DFT results

At the PET-OMat-S (machine-learned potential) level, Co3TaZr2 (Cm) shows a lowest optical phonon at the zone centre (negative if imaginary) of 42.60 cm⁻¹.
According to GGA-PBEsol, SrCd2As2 (P-3m1) (+2.4% biaxial strain in the (0001) plane) has a lowest optical phonon at the zone centre (negative if imaginary) of 57.57 cm⁻¹.
At the GGA-PBE level, bismuth oxytelluride (I4/mmm) shows a lowest optical phonon at the zone centre (negative if imaginary) of 40.11 cm⁻¹.
At the SevenNet-l3i5 (machine-learned potential) level, NbTiN2 (P-6m2) shows a lowest optical phonon at the zone centre (negative if imaginary) of 156.6 cm⁻¹.
According to MACE-MPA-0 (machine-learned potential), SrClI (F-43m) has a lowest optical phonon at the zone centre (negative if imaginary) of 82.79 cm⁻¹.
At the PET-OMat-S (machine-learned potential) level, Mn2BiSbO6 (R3) shows a lowest optical phonon at the zone centre (negative if imaginary) of 79.61 cm⁻¹.
At the GGA-PBE level, ZnCd2S2Se (P3m1) shows a lowest optical phonon at the zone centre (negative if imaginary) of 33.85 cm⁻¹.
According to MACE-MPA-0 (machine-learned potential), AgMo (Cmmm) (+1% biaxial strain in the (100) plane) has a lowest optical phonon at the zone centre (negative if imaginary) of 75.56 cm⁻¹.